DFT results

1. bare Rh(111), surface Rh atom (bonded to 9 Rh, and to I and Ti of the adsorbate; 0.1 Å above the adsorbate-free surface's top heavy atom; one of 3 alike) beside reacted TiI4 (split into I3Ti (on Rh) and I (on Rh)), coverage 1.01 per nm²: PBEsol ΔSCF on r2SCAN+rVV10 geometries (remark: its lab check passed, but had no case like this; other products may be lower) Rh 3d5/2 binding energy (referenced to the Fermi level, calibrated to one measured line) 306.94 eV, rhodium 3d5/2 core-electron binding energy shift (ΔCEBE) from the same level in the substrate -0.27 eV